Simulation summary

Q: What does HSE06+SOC give for the InAs/InAs1−xPx (x = 0.25) interface on a (001) InAs substrate?
A: The conduction band offset Ec(second layer) − Ec(first layer) is 0.112 eV, the valence band offset Ev(first layer) − Ev(second layer) is 0.059 eV, the theoretical band gap of the first layer is 0.300 eV and the theoretical band gap of the second layer is 0.471 eV.

Q: What does HSE06+SOC give for AlAs0.75Sb0.25/GaAs on GaAs(001)?
A: The conduction band offset Ec(second layer) − Ec(first layer) is -0.013 eV, the valence band offset Ev(first layer) − Ev(second layer) is -0.088 eV, the theoretical band gap of the first layer is 1.406 eV and the theoretical band gap of the second layer is 1.304 eV.

Task: estimate the HSE06+SOC result for the AlAs/AlAs1−xSbx (x = 0.375) interface on a (001) AlAs0.625Sb0.375 substrate.
Answer: conduction band offset Ec(second layer) − Ec(first layer) 0.219 eV, valence band offset Ev(first layer) − Ev(second layer) -0.349 eV, theoretical band gap of the first layer 1.689 eV and theoretical band gap of the second layer 1.559 eV

Task: estimate the HSE06+SOC result for Al0.625Ga0.375Sb/Al0.3125Ga0.6875Sb on GaSb(001).
Answer: conduction band offset Ec(second layer) − Ec(first layer) -0.181 eV, valence band offset Ev(first layer) − Ev(second layer) -0.137 eV, theoretical band gap of the first layer 1.302 eV and theoretical band gap of the second layer 0.984 eV

Task: estimate the HSE06+SOC result for the In0.0625Al0.0625Ga0.875P/InxGa1−xP (x = 0.8125) interface on a (001) GaAs substrate.
Answer: conduction band offset Ec(second layer) − Ec(first layer) -0.147 eV, valence band offset Ev(first layer) − Ev(second layer) 0.014 eV, theoretical band gap of the first layer 1.697 eV and theoretical band gap of the second layer 1.564 eV

Task: estimate the a dielectric-dependent hybrid+SOC result for the SrTiO3/AgTaO3 interface on a (001) AgTaO3 substrate (remark: this method failed a lab check: barrier for electrons).
Answer: conduction band offset Ec(second layer) − Ec(first layer) 0.158 eV

Q: What does HSE06+SOC give for the In0.875Ga0.125As0.875P0.125/In0.625Al0.375As0.75P0.25 interface on a (001) InP substrate?
A: The conduction band offset Ec(second layer) − Ec(first layer) is 0.560 eV, the valence band offset Ev(first layer) − Ev(second layer) is 0.324 eV, the theoretical band gap of the first layer is 0.485 eV and the theoretical band gap of the second layer is 1.369 eV.

Task: estimate the HSE06+SOC result for the In0.0625Al0.9375P0.8125Sb0.1875/GaAs1−xPx (x = 0.375) interface on a (001) GaAs substrate.
Answer: conduction band offset Ec(second layer) − Ec(first layer) 0.300 eV, valence band offset Ev(first layer) − Ev(second layer) -0.332 eV, theoretical band gap of the first layer 1.637 eV and theoretical band gap of the second layer 1.605 eV

Task: estimate the a dielectric-dependent hybrid+SOC result for the SrTiO3/AgNbxSb1−xO3 (x = 0.75) interface on a (001) AgNb0.75Sb0.25O3 substrate (remark: this method failed a lab check: barrier for electrons).
Answer: conduction band offset Ec(second layer) − Ec(first layer) -0.560 eV

Task: estimate the HSE06+SOC result for the InxGa1−xAs (x = 0.625)/InxGa1−xP (x = 0.9375) interface on a (110) InP substrate.
Answer: conduction band offset Ec(second layer) − Ec(first layer) 0.326 eV, valence band offset Ev(first layer) − Ev(second layer) 0.472 eV, theoretical band gap of the first layer 0.553 eV and theoretical band gap of the second layer 1.351 eV

Task: estimate the HSE06+SOC result for In0.125Ga0.875N/Al0.25Ga0.75N on GaN(0001).
Answer: conduction band offset Ec(second layer) − Ec(first layer) 0.628 eV, theoretical band gap of the first layer 2.746 eV and theoretical band gap of the second layer 3.683 eV

Task: estimate the HSE06+SOC result for the AlxGa1−xAs (x = 0.0625)/AlAs0.8125P0.125Sb0.0625 interface on a (110) GaAs substrate.
Answer: conduction band offset Ec(second layer) − Ec(first layer) 0.000 eV, valence band offset Ev(first layer) − Ev(second layer) 0.417 eV, theoretical band gap of the first layer 1.377 eV and theoretical band gap of the second layer 1.794 eV